First-principles data

phonons at Γ and the response to a field (r²SCAN+rVV10) run on Au₂SbAsTe₂ (Cc, no. 9), temperature: 600, bands: hse06, carriers: holes, doping: 19 finished: static permittivity entered in the AMSET transport calculation = 38.6, effective polar phonon energy = 13 meV
phonons at Γ and the response to a field (r²SCAN) run on Ag2InGaTe2Se2 (Pc) finished: static permittivity entered in the AMSET transport calculation = 11.1, effective polar phonon energy = 21 meV
phonons at Γ and the response to a field (r²SCAN+U) run on Ag₃Cu₅O₄ (C2/m, no. 12), temperature: 600, bands: hse06, carriers: electrons, doping: 19 finished: static permittivity entered in the AMSET transport calculation = 8.6, effective polar phonon energy = 18 meV
phonons at Γ and the response to a field (r²SCAN) run on Tl2CuCdScTe4 (Cm) finished: static permittivity entered in the AMSET transport calculation = 25.9, effective polar phonon energy = 12 meV
phonons at Γ and the response to a field (r²SCAN) run on BaGe₂As₂ (P4₂mc, no. 105), temperature: 900, bands: hse06, carriers: holes, doping: 19 finished: static permittivity entered in the AMSET transport calculation = 19.8, effective polar phonon energy = 16 meV
phonons at Γ and the response to a field (r²SCAN+rVV10) run on K₂InGaSn₄ (P2₁2₁2₁, no. 19) finished: static permittivity entered in the AMSET transport calculation = 22.0, effective polar phonon energy = 8 meV
phonons at Γ and the response to a field (r²SCAN+rVV10) run on InSbS (C2/m, no. 12) finished: static permittivity entered in the AMSET transport calculation = 11.1, effective polar phonon energy = 31 meV